With revTPSS, we obtain for Cr₂N (P6₃/mmc, #194) a D(E) averaged from about 0.2 eV below to about 0.2 eV above EF of 1.007 states/eV per atom.

With PBEsol, we obtain for Al4AsBi3 (R3m) (remark: without LO-TO splitting) a top zone-centre optical mode of 340 cm-1.

Calculations on Ti₃Mo₃Si₄ (Amm2, #38) with AM05 (remark: doubtful: it includes the strain energy of another functional's geometry) yield a heat of formation of -0.69 eV per atom.

Calculations on In₂Sb (C2/m, #12) with optB86b-vdW yield a D(E) averaged from about 0.2 eV below to about 0.2 eV above EF of 0.497 states/eV per atom.

Calculations on ordered InP₀.₇₅As₀.₂₅ (Pmm2, #25) with GFN1-xTB (tight binding) yield a lowest zone-center optical phonon frequency (negative if imaginary) of 37.01 cm-1.

Calculations on MgAl2Se4 (P-42m) with PET-OMat-S+D3(BJ) (machine-learned potential) (remark: without LO-TO splitting) yield a top zone-centre optical mode of 416 cm-1.

With r2SCAN, we obtain for SrAlF₆ (Fm3̄m, #225) (cell parameters taken from CaAlF₆) a theoretical band gap of 0.00 eV.

Calculations on ordered Ge₀.₂₅Si₀.₇₅ (P3m1, #156) ((0001)-plane biaxial strain: +2.4%, cell clamped out of plane) with HSE06 yield a theoretical lowest direct band-gap energy E_dir of 0.999 eV.

Calculations on ScAsS2 (P1) with rev-vdW-DF2 yield a theoretical band gap of 1.17 eV.

Calculations on WMoSi₃C₅ (R3m, #160) with LAK (remark: doubtful: it includes the strain energy of another functional's geometry) yield a heat of formation of 0.20 eV per atom.

With HSE06, we obtain for ZnSc2SnN4 (I-4) an atomic volume of 14.0 Å³ per atom.

Calculations on AlSiO₃ (P3̄1m, #162) with HSE06+BSE yield a binding energy of the first direct exciton of 1.538 eV, an optical gap (lowest bright exciton) of 5.662 eV and a 589 nm refractive index with excitonic contributions included of 1.770.

With HSE06, we obtain for Co6SiGe (Fm-3m) a heat of formation of -0.27 eV per atom.

With HSE06, we obtain for CuO (P42/mmc) (-2.4% uniaxial strain along [001]) a D(E) averaged from about 0.2 eV below to about 0.2 eV above EF of 0.367 states/eV per atom and an average band velocity magnitude at EF of 4.114 10⁵ m/s.

With AM05, we obtain for MgSiPAs (I2₁2₁2₁, #24) a heat of formation of -0.33 eV per atom.

Calculations on YInSSe (R3m) with PBEsol yield a mass per unit volume of 5.011 g cm⁻³, a ⟨dNN⟩ of 2.837 Å, an a of 3.988 Å, a unit-cell edge length c of 22.72 Å and a ⟨dNN⟩ (Y site, 6-fold coordination) of 2.784 Å.